With r2SCAN with HSE06's shift, we obtain for a-Ge–As–Te–Se (32 at.% Ge, 14 at.% As, 30 at.% Te and 24 at.% Se) (remark: a learned potential made the glass; this method failed a lab check: Tauc gap, between like materials) a calculated optical band gap E<sub>g</sub> from the Tauc plot of 0.787 eV. Calculations on a-Si-Al-Hf-O-N (cation ratio Si:Al:Hf = 40:31:29, N/(N+O) = 0.39) with r2SCAN with HSE06's shift (remark: a learned potential made the glass) yield a calculated optical band gap E<sub>g</sub> from the Tauc plot of 4.30 eV and a n (λ = 633 nm) of 1.975.